First-principles data

When SiCl3N(C(CH3)(NCH3))(CH3)* → SiCl2N(C(CH3)(NCH3))(CH3)* + Cl* on the Si-terminated IrSi(011) surface (b < a < c) is calculated with RPBE//rev-vdW-DF2 (remark: a lower, chelated state may have been missed; DFT didn't follow the whole path; the reactant is unbound in this method, so this means little), the activation barrier from the adsorbed reactant is 0.65 eV. We ran rev-vdW-DF2 on CH3F_ads → CH3_ads + F_ads on silicon-terminated Mo3Si(110) (remark: this method missed its lab check; a structure isn't fully relaxed) and found that its activation barrier from the adsorbed reactant is 0.86 eV and its energy of the transition state relative to the gas-phase reactant is 0.56 eV. We ran rev-vdW-DF2 on the elementary step Ta(CH3O)3N* → Ta(CH3O)3* + N* over the nitrogen-terminated (10-11) facet of ε-phase TaN (remark: this method missed its lab check; the saddle is mainly another motion than the bond's breaking) and found that its activation barrier from the adsorbed reactant is 1.88 eV. When RhCl(CO)2* dissociation to Rh(CO)2* + Cl* on NH/Rh(111) with 6.0 NH species/nm² (in-plane cell area 1.01 nm²) is calculated with rev-vdW-DF2 (remark: this method missed its lab check on clean surfaces' barriers; the layer rearranges into a higher form than its reference, and a lower one may exist; the barrier may be too high, as the path starts above the reactants' lowest state; the saddle has no imaginary mode on a rigid slab), the activation barrier from the adsorbed reactant is 0.68 eV. We ran RPBE//rev-vdW-DF2 on the reaction SiH2F* → SiH2* + F* on Ni/Si-terminated NiSi(111) and found that its activation barrier from the adsorbed reactant is 0.72 eV. When the reaction cyclo[CH2CH2CHCHCH]* → CpH* + H* on Al/Co-terminated CoAl(110) is calculated with r2SCAN+rVV10//rev-vdW-DF2 (remark: the same calculation in rev-vdW-DF2 missed its lab check; the slab's lower magnetic state isn't used), the activation barrier from the adsorbed reactant is 0.24 eV. We ran rev-vdW-DF2 on CHC(ads) → CH(ads) + C(ads) on Ni(111) (remark: this method missed its lab check) and found that its activation barrier from the adsorbed reactant is 1.30 eV. We ran r2SCAN+rVV10//rev-vdW-DF2 on the surface reaction HCOOH_ads → COOH_ads + H_ads on Mo(110) with 6.2 × 10¹⁴ cm⁻² of preadsorbed O (in-plane cell area 1.12 nm²) (remark: the same calculation in rev-vdW-DF2 missed its lab check on clean surfaces' barriers; the layer rearranges into a higher form than its reference, and a lower one may exist; the barrier may be too high, as the path starts above the reactants' lowest state) and found that its activation barrier from the adsorbed reactant is 0.39 eV. When the CH2NH2* → CHNH2* + H* step on ruthenium/silicon-terminated CsCl-type RuSi(110) is calculated with RPBE//rev-vdW-DF2, the activation barrier from the adsorbed reactant is 0.89 eV. We ran optB88-vdW//rev-vdW-DF2 on the elementary step SiBr2I2* + * → SiBrI2* + Br* on C54-TiSi2(111) with Si termination (remark: the same calculation in rev-vdW-DF2 missed its lab check; the path may rise further; only an estimate, as no saddle converged; further bonds break past the saddle) and found that its activation barrier from the adsorbed reactant is 0.29 eV and its energy of the transition state relative to the gas-phase reactant is -0.47 eV. When AlH(CH3)(ads) → AlH(ads) + CH3(ads) on mixed-terminated (Al/Rh) RhAl(110) is calculated with optB88-vdW//rev-vdW-DF2 (remark: the same calculation in rev-vdW-DF2 missed its lab check; a bond is so stretched that an adsorbate may be little more than its pieces; the barrier may be far too high, as the path may not begin at the reactant's lowest pose), the activation barrier from the adsorbed reactant is 1.28 eV. When the reaction Al(N(CH3)2)* → Al* + N(CH3)2* on Al-terminated RuAl(100) is calculated with r2SCAN+rVV10//rev-vdW-DF2 (remark: the same calculation in rev-vdW-DF2 missed its lab check), the activation barrier from the adsorbed reactant is 1.13 eV. We ran RPBE//rev-vdW-DF2 on the reaction Al(N(CH3)2)Cl* → Al(N(CH3)2)* + Cl* on Al/Ir-terminated IrAl(110) and found that its activation barrier from the adsorbed reactant is 0.70 eV. We ran RPBE//rev-vdW-DF2 on Co(0001): cyclo[CH2CH2CH2CH2CHCH]* → cyclo[CH2CH2CH2CHCHCH]* + H* (remark: the reactant is unbound in this method, so this means little) and found that its activation barrier from the adsorbed reactant is 0.37 eV. We ran r2SCAN+rVV10//rev-vdW-DF2 on CH3N(CH)CH3* dissociation to CH3N(C)CH3* + H* at the (0001) surface of ruthenium (remark: the same calculation in rev-vdW-DF2 missed its lab check; the top lies below the separated reactants or products) and found that its activation barrier from the adsorbed reactant is -0.01 eV. We ran optB88-vdW//rev-vdW-DF2 on the reaction Mo((CH3)3CN)2(N(CH3)2)(NH)* → Mo((CH3)3CN)2(HN(CH3)2)N* on Mo/N-terminated β-Mo2N(001) (remark: the same calculation in rev-vdW-DF2 missed its lab check; the program warned about an electronic state; a much lower path may exist) and found that its activation barrier from the adsorbed reactant is 2.13 eV.